First-principles data

r²SCAN+U gives Ta2TiCoO8 (Cmmm) a shear elastic modulus of 99 GPa and an E-modulus of 256 GPa.